Computed values

* As DB (backed by 2 Ga + 1 In) near the Al2O3/In0.5Ga0.5As(110) interface, 1.1 Å into the In0.5Ga0.5As from interface 2, the lower (110) face of In0.5Ga0.5As against Al2O3, total charge 0, reaction: As-H → bare As + H in a nearby bond: RPBE + transition-state theory with a kT/h prefactor (remark: one path at one site in one model; not checked against measurements) log10 of the zero-point-corrected forward rate per second (at 125 °C) 4.7, log10 of the zero-point-corrected forward rate per second (at 400 °C) 8.3
* atomic H adsorbed on Ru(10-15) precovered with 1.8 dmpd per nm², 1.69 nm² cell, dmpd: 2,4-dimethylpentadienyl: RPBE//rev-vdW-DF2 (remark: the same calculation in rev-vdW-DF2 missed its lab check on clean surfaces; the clean surface's cell may differ in width) change in adsorption energy from the clean surface (positive if weaker) -0.05 eV
* bixbyite In2O3 [Ia-3], Cd on In's site, on the In site with 6 O neighbours at a mean 2.19 Å, net spin 1 μB at charge 0 and 0 μB at charge -1: HSE06 (remark: such energies were too low in their lab check) vertical emission energy if radiative (electron capture at charge 0) 1.09 eV, vertical photoionization energy (electron release from charge -1) 2.28 eV
* Cl substituting for Ni at the coincidence interface of Pnma NiSi(010) with two sheets of graphene, one solute atom per 1.13 nm², matched at 4:21 surface cells, rotated by 12.6°, graphene strained by 2.4% and 1%: RPBE+D4 (remark: the same calculation in r2SCAN missed its lab check; an idealized interface, with no sites tried inside the graphene; its dispersion energy is unsure; its electronic state is unsure) Rice-Wang change in the work of separation per solute atom (negative if embrittling) (solute on the NiSi fracture surface) -1.17 eV
* hydroxyl-covered β-Ga2O3(010) surface bearing 5.8 terminal and 5.8 bridging OH groups nm⁻², reaction O-H* + Hf(NEtMe)4 → O-Hf(NEtMe)3* + HNEtMe (first ligand exchange), A = 1.37 nm² per surface cell: rev-vdW-DF2//r2SCAN+rVV10 (remark: r2SCAN+rVV10 missed its lab check on barriers; a barrierless path may exist; a lower path may exist; the path ends above the lowest product, and the step's own rise may be far lower) overall barrier (largest rise from any state to a later one, desorption included) 0.74 eV
* monoclinic HfO2 [P21/c], Sr on Hf's site next to W on Hf's site, charge -1, spin 1/2, about C1 symmetry, nucleus: Hf with 7 O at 2.04 to 2.22 Å, 3.39 Å from the atom with the most spin: HSE06 net spin on the atom (in its Voronoi cell) 0.006 electrons, net s spin on the atom (in its PAW sphere) 0.001 electrons, net d spin on the atom (in its PAW sphere) 0.005 electrons
* (V_O + 2F) near the interface of 4H-SiC(0001) with overlying Al2O3, d = 0.8 Å into a-Al2O3 from interface 1, 4H-SiC(0001) Si face / a-Al2O3: HSE06 (remark: one site in one model; includes a wider rearrangement of the stack; not checked against measurements) binding energy (positive if bound) relative to 2 free F atoms (charge 0 before and after) 10.74 eV, binding energy (positive if bound) relative to 2 free F atoms (Fermi level at mid-gap of 4H-SiC) 10.74 eV, binding energy (positive if bound) relative to 2 free F atoms (Fermi level at the CBM of 4H-SiC) 10.74 eV
* m-zirconia, complex formed by a Cl-on-O substitution and a Si-on-Zr substitution, charge -1, on the O site with 3 Zr at 2.05 to 2.16 Å, atom: Cl with 4 Zr at 2.55 to 3.13 Å, 1 Si at 2.68 Å and 9 O at 2.78 to 3.09 Å, part of the defect: PBEsol ΔSCF on r2SCAN geometries (remark: such values missed their lab check, which had only other elements) core-level Cl 2p binding-energy shift (relative to Cl on O's site at charge +1) -1.10 eV
* tetragonal Al3Zr (zirconium trialuminide) [I4/mmm, no. 139], free-standing 1.94 nm thick (001) film, D0_23, 13-layer slab, both surfaces Al-terminated, cut 2.14 Å above the underlying Al/Zr layer, T = 300 K, transport along [010]: PBEsol on rescaled r2SCAN geometries (remark: not checked against measurements) ballistic conductance per width (Fermi level shifted by -0.2 eV) 9.88 G₀/nm, ballistic conductance per width (Fermi level shifted by -0.1 eV) 11.5 G₀/nm, ballistic conductance per width (Fermi level shifted by +0.1 eV) 13.6 G₀/nm, ballistic conductance per width (Fermi level shifted by +0.2 eV) 13.5 G₀/nm
* one Ga atom on free-standing monolayer InSe with one Se vacancy in the upper face, at the transition state for passing through: r2SCAN+rVV10 Bader charge of Ga 0.49 e, Hirshfeld moment of Ga 0.09 μB, net spin moment 1 μB, shortest Ga-Se distance 2.30 Å, shortest Ga-In distance 2.65 Å, deformation energy of the sheet 2.63 eV
* amorphous indium gallium zinc oxide with an atomic ratio of In:Ga:Zn = 2:3:1, O atom (bonded to 1 In, 1 Ga and 1 Zn; 2.85 Å from the defect) at an O vacancy (charge +2; the missing O was bonded to 2 In, 1 Ga and 1 Zn; nearest metals In at 2.1 Å, Ga at 2.2 Å, In at 2.3 Å, Zn at 2.6 Å and In at 3.2 Å): r2SCAN (remark: not checked against measurements; a learned potential made the glass; without the cell's charged background, about 0.2 eV higher per unit of positive charge; with the core hole its sign may differ) initial-state O 1s binding-energy shift (relative to its element's mean in the defect-free film) -0.57 eV, initial-state O 1s binding-energy shift (relative to the same atom without the defect) -0.12 eV
* (101) surface of α-cristobalite SiO2 with 4.9 Q³ silanols/nm², band of the O-H stretch of hydrogen-bonded OH bonded to Si (one mode per cell) at the reacting site after the step O-H* + MoCl5 → O-MoCl4* + HCl, in-plane cell area of 1.6 nm²: r2SCAN+rVV10 (remark: such values missed their lab check in r2SCAN+rVV10; the product may have lower forms) harmonic wavenumber 3630 cm-1, harmonic wavenumber with D in place of H 2645 cm-1
* SiGe (F-43m) with V on 6.25% of the Si sites (1.5×10²¹ cm⁻³), ordered alloy, periodic array of neutral dopants, at the undoped r2SCAN lattice, no spin-orbit coupling: HSE06 on r2SCAN geometries (remark: not checked against measurements; unreliable, as the coarse k-mesh may polarize the carriers falsely; its carriers are neither clearly free nor bound) spin splitting of the conduction band edge (minority minus majority) 0.050 eV
* an adlayer of Me-amd on Al-terminated NiAl(100), 1.49 nm² cell, Me-amd: N,N'-dimethylacetamidinate: r2SCAN+rVV10//rev-vdW-DF2 (remark: not checked against measurements; a forced packing, past saturation) mean formation energy per adsorbate (4.7 per nm², against CH4(g), NH3(g) and H2(g)) 3.76 eV
* amorphous In-Zn oxide (In:Zn = 1:2), H atom (neighbours Zn at 1.68 Å (which has 3 O), Zn at 1.74 Å (4 O), In at 1.95 Å (3 O); nearest O at 2.49 and 2.65 Å) at an O vacancy with two H 4.1 and 4.2 Å away (charge 0; as two H on metals; the missing O was bonded to 4 In; the metals nearest to the vacant site are In at 2.3 Å, In at 2.6 Å, In at 2.6 Å, In at 2.8 Å and Zn at 3.0 Å): LAK on r2SCAN geometries (remark: such values missed their lab check, which had only other elements; a learned potential made the glass) quadrupole coupling C_Q of ²H -0.057 MHz, field-gradient asymmetry η 0.22
* the aqueous equilibrium [Co(H2O)6]²⁺ + C5HF6O2⁻ ⇌ [Co(C5HF6O2)(H2O)4]⁺ + 2 H2O, ligand, in any protonation state: hexafluoroacetylacetonate: r2SCAN-D4/SMD//B3LYP-D4 with no outer waters (remark: the same calculation in ωB97M-V/SMD missed its lab check; the method's mean absolute error on like measurements is 10.1 log units) log10 of the binding constant at 25 °C 8.1
* gaseous CH2SiH3, name: silylmethyl radical: binary-encounter-Bethe (BEB) theory on G0W0 levels//ωB97X-D3(BJ) (remark: not checked against measurements) total electron-impact ionization cross section at 10 eV 0.0314 Å², total electron-impact ionization cross section at 12 eV 0.191 Å², total electron-impact ionization cross section at 15 eV 1.10 Å², total electron-impact ionization cross section at 20 eV 2.98 Å², total electron-impact ionization cross section at 30 eV 5.55 Å², total electron-impact ionization cross section at 50 eV 7.26 Å²
* 2H-MoS2:Br (P63/mmc, [Br] = 5.8×10²⁰ cm⁻³, 1.56% of S sites), 3D bulk layered phase, charge-neutral ordered dopants, undoped r2SCAN+rVV10 cell, dopant site with only a mirror plane (m), no spin-orbit: TASK on r2SCAN+rVV10 geometries (remark: not checked against measurements; another form is close in energy, and other methods may prefer it; one dopant per cell can't show mixed charge states) number of free carriers per dopant in the host's bands 0.00
* amorphous In-Ga-Zn oxide (In:Ga:Zn = 1:1:2), Zn atom (bonded to 3 O and 1 H; to 4 O without the defect; 1.89 Å from the defect) at an O vacancy holding one H (charge +1; as H on metal; the missing O was bonded to 1 In, 1 Ga and 2 Zn; nearest metals Ga at 1.8 Å, Zn at 2.2 Å, In at 2.5 Å, Zn at 2.9 Å and Ga at 3.2 Å): HSE06 on r2SCAN geometries (remark: such values missed their lab check; a learned potential made the glass) quadrupole coupling C_Q of ⁶⁷Zn 32.0 MHz
* BSG oxide with a 4:15 B-to-Si atomic ratio (simulation cell Si30B8O72), one NH3 molecule, static, min.-energy site, 1 cell, d(center–nearest atom) = 2.13 Å in pristine glass, min. contact d(N···B) = 1.64 Å: r2SCAN+rVV10 (remark: the glass is a bond-switching model) harmonic wavenumber of the guest with the glass held still (7th highest mode) 860 cm-1, harmonic wavenumber of the guest with the glass held still (8th highest mode) 830 cm-1, harmonic wavenumber of the guest with the glass held still (9th highest mode) 490 cm-1, harmonic wavenumber of the guest with the glass held still (10th highest mode) 280 cm-1, harmonic wavenumber of the guest with the glass held still (11th highest mode) 250 cm-1, harmonic wavenumber of the guest with the glass held still (12th highest mode) 200 cm-1
* reaction of Si(OH)2F-OH with the H2PO4⁻ ion in water that breaks the Si-O bond, plus 3 explicit H2O, etchant conc. 1 M, proceeding associatively: ωB97M-V/SMD//B3LYP-D4 (remark: this method missed its lab check) gas-phase electronic part of the Gibbs energy barrier at 25 °C 78.4 kJ/mol, continuum solvation part of the Gibbs energy barrier at 25 °C -36.2 kJ/mol, zero-point part of the Gibbs energy barrier at 25 °C -10.8 kJ/mol, thermal enthalpy part of the Gibbs energy barrier at 25 °C -0.1 kJ/mol, entropic (-TΔS) part of the Gibbs energy barrier at 25 °C 0.3 kJ/mol
* 4H-SiC(0001) covered with H, reaction SiH4(g) + H* → SiH3* + H2(g) (exchange with a surface group; the molecule's Si atom gives one of its own H atoms to the leaving group, and takes the surface's) at a surface Si atom, A = 0.98 nm² per surface cell: RPBE//r2SCAN+rVV10 (remark: not checked against measurements) activation barrier (from the adsorbed state) 2.26 eV, transition-state energy (relative to the separated reactants) 2.32 eV, overall barrier (largest rise from any state to a later one, desorption included) 2.32 eV
* the reaction SiH4* + Br* → SiH3* + HBr* on Mo/Si-terminated tetragonal MoSi2(110): harmonic transition-state theory on RPBE//rev-vdW-DF2 log10 of the forward rate constant in s⁻¹ (200 °C, per site at unit coverages) -0.3, log10 of the forward rate constant in s⁻¹ (300 °C, per site at unit coverages) 2.0, log10 of the forward rate constant in s⁻¹ (400 °C, per site at unit coverages) 3.6, log10 of the backward rate constant in s⁻¹ (300 °C, per site at unit coverages) 12.3
* interstitial O near the interface of orthorhombic Hf0.5Zr0.5O2(100) on amorphous SiO2, 0.8 Å into the amorphous SiO2 from interface 2, bonded to 1 O + 1 Si at charge +2, bonded to 1 Hf + 2 Si at charge -2: HSE06 (remark: one site in one model) net spin moment (charge state -1) 1 μB, length of the O atom's shortest bond, to Si (charge state -1) 1.627 Å, intrinsic atomic orbital (IAO) charge of the O atom (charge state -1) -0.77 e, largest Hirshfeld spin of one atom, on O (charge state -1) 0.60 μB